Simulation summary

We ran PBEsol on yttrium scandium gallium nitride (YSc$_3$Ga$_3$N$_7$) [R3m] and found that its calculated energy gap is 0.61 eV. When scandium indium aluminum nitride (Sc$_2$InAl$_2$N$_5$) [C2/m] is calculated with r2SCAN, the energy difference ΔE with respect to the Imm2 arrangement having 37% dissimilar-atom pairs is -2.153 meV atom⁻¹. We ran HSE06+D3(BJ) on Zn4Te3Se [P-43m] and found that its calculated direct band gap is 2.189 eV. When InPS$_2$Te$_2$ [C2] is calculated with GW (G0W0@PBE), the calculated energy gap is 0.81 eV.